Computed values

RPBE run on Zr2ZnN (P63/mmc), slab: large finished: adsorption energy of OH by RPBE = -2.153 eV
RPBE run on monoclinic Sn2CuSb3 (Cc) (remark: relaxed again to a volume 9% larger than its try's) finished: adsorption energy of OH by RPBE = -0.05 eV
RPBE run on orthorhombic Bi2Pt (Pbca), (001) surface plane finished: adsorption energy of OH by RPBE = 0.74 eV, adsorption energy of OOH by RPBE = 3.96 eV, adsorption energy of OH less that of OOH by RPBE = -3.214 eV
RPBE run on Nd2ThSi4 (Immm), (001) surface finished: adsorption energy of OH by RPBE = -1.50 eV
RPBE run on orthorhombic Pd7Se4 (P21212), (001) surface plane finished: adsorption energy of OH by RPBE = 0.78 eV, adsorption energy of OOH by RPBE = 4.25 eV, adsorption energy of OH less that of OOH by RPBE = -3.474 eV
RPBE run on cubic Pt4NdNa (F-43m) (remark: −0.68 eV on another face) finished: adsorption energy of OH by RPBE = -1.01 eV
RPBE run on orthorhombic Pd3Sr2Sb2As (Immm), (001) surface plane finished: adsorption energy of OH by RPBE = -1.16 eV
RPBE run on tetragonal ZnLaSbO (P4/nmm), (100) surface plane finished: adsorption energy of OH by RPBE = -0.85 eV